Simulation summary

r²SCAN run on Ga5As2Sb3 (R3m) finished: lattice constant a = 4.211 Å, lattice constant c = 51.58 Å, density = 5.431 g/cm³, mean distance to the nearest neighbour = 2.534 Å